Computed values

Compound & Case & Theory & Remark & Result \\
\hline
a free-standing (001) film of 6 cation layers cut from polar orthorhombic (Pca21) ZrO2 & polar axis c, 1×2 cell, with 2 × (OH⁻ added on the positive face and H⁺ added on the negative face), doped with 1 Mg for Zr and 1 O vacancy per 53 Å² cell, dopants in the outermost cation layer at the polarization's positive face & r2SCAN+rVV10 & not checked against measurements; the doped film is only metastable; includes a lasting rearrangement of the host; sensitive to the arrangement of H; the k-mesh can miss a band edge & IP of the P+ surface 6.15 eV; ionization energy (IE) at the face with negative polarization charge 5.47 eV; P+ surface electron affinity 2.61 eV; P− surface electron affinity 1.92 eV; calculated band gap E$_g$ (counting any surface states) 3.55 eV \\
freestanding Hf$_{0.5}$Zr$_{0.5}$O$_2$ membrane with (001) faces and 6 cation layers, derived from the polar oIII polymorph (Pca2_1) & polar axis c, Hf and Zr in alternate planes, 1×2 cell, with 2 × (OH⁻ added on the positive face and H⁺ added on the negative face), doped with 2 Ga for Hf and 1 O vacancy per 53 Å² cell, dopants in the outermost cation layer at the polarization's positive face & one-shot HSE06 on r2SCAN+rVV10 orbitals and geometries & not checked against measurements; sensitive to the arrangement of H; the k-mesh can miss a band edge & IP of the P+ surface 7.52 eV; ionization energy (IE) at the face with negative polarization charge 6.46 eV; P+ surface electron affinity 2.38 eV; P− surface electron affinity 1.32 eV; calculated band gap E$_g$ (counting any surface states) 5.14 eV \\
unsupported (001) nanosheet comprising 6 cationic layers of m-Hf$_{0.5}$Zr$_{0.5}$O$_2$ (P21/c) & Hf and Zr in alternate planes, 2×1 cell, bare, doped with 1 Ca for Hf and 1 O vacancy per 53 Å² cell, dopants in the middle layers & one-shot HSE06 on r2SCAN+rVV10 orbitals and geometries & not checked against measurements; the k-mesh can miss a band edge & ionisation energy at the face with the higher vacuum level before doping 8.89 eV; vacuum level minus VBM at the face whose vacuum level was lower before doping 8.05 eV; EA, face with the higher undoped vacuum level 3.61 eV; χ at the face whose vacuum level was lower before doping 2.77 eV; calculated band gap E$_g$ (counting any surface states) 5.27 eV \\
free-standing SnO$_2$(110) thin film (rutile, P42/mnm, 6 cation layers) & 2×1 cell, bare, doped with 2 N for O and 1 O vacancy per 43 Å² cell, dopants in the second cation layer & one-shot HSE06 on r2SCAN+rVV10 orbitals and geometries & not checked against measurements; the k-mesh can miss a band edge & ionisation potential of the dopant-side surface 8.63 eV; VBM depth below the far-side vacuum level 8.44 eV; E$_{EA}$ at the dopant-side face 6.59 eV; electron affinity of the far surface 6.40 eV; calculated band gap E$_g$ (counting any surface states) 2.04 eV \\
free-standing GeO$_2$(110) thin film (rutile, P42/mnm, 6 cation layers) & 2×1 cell, bare, doped with 1 Si for Ge per 36 Å² cell, dopants in the middle layers & one-shot HSE06 on r2SCAN+rVV10 orbitals and geometries & not checked against measurements; the k-mesh can miss a band edge & higher of the two faces' vacuum levels minus the valence band edge energy 9.12 eV; ionisation energy on the lower-vacuum-level side 9.07 eV; E$_{vac}$ − E$_{CBM}$ at the surface with the higher vacuum level 5.72 eV; lower-vacuum-level-side electron affinity 5.66 eV; calculated band gap E$_g$ (counting any surface states) 3.40 eV \\
free-standing TiO$_2$(101) thin film (rutile, P42/mnm, 6 cation layers) & 2×1 cell, with 1 × (3 O replaced by 2 N) on each face per 50 Å² cell & r2SCAN+rVV10 & the same calculation in HSE06 missed its lab check; the k-mesh can miss a band edge & ionization energy from the bulk VBM averaged over both surfaces 7.40 eV \\
freestanding Hf$_{0.5}$Zr$_{0.5}$O$_2$ membrane with (201) faces and 12 cation layers, derived from the antipolar orthorhombic Pbca polymorph & indexed on a 10.0 × 5.2 × 5.1 Å cell, Hf and Zr in alternate planes, bare & one-shot HSE06 on r2SCAN+rVV10 orbitals and geometries & not checked against measurements; the k-mesh can miss a band edge & ionisation energy I (mean of top and bottom faces) 6.83 eV; electron affinity averaged over both surfaces 1.54 eV; calculated band gap E$_g$ (counting any surface states) 5.30 eV \\
freestanding Hf$_{0.5}$Zr$_{0.5}$O$_2$ membrane with (100) faces and 6 cation layers, derived from the polar oIII polymorph (Pca2_1) & polar axis c, Hf and Zr in alternate planes, 1×2 cell, bare, doped with 2 In for Hf and 1 O vacancy per 51 Å² cell, dopants in the second cation layer at the face with the lower vacuum level before doping & one-shot HSE06 on r2SCAN+rVV10 orbitals and geometries & not checked against measurements; the k-mesh can miss a band edge & ionisation energy at the face with the higher vacuum level before doping 8.36 eV; vacuum level minus VBM at the face whose vacuum level was lower before doping 8.36 eV; EA, face with the higher undoped vacuum level 3.67 eV; χ at the face whose vacuum level was lower before doping 3.67 eV; calculated band gap E$_g$ (counting any surface states) 4.68 eV \\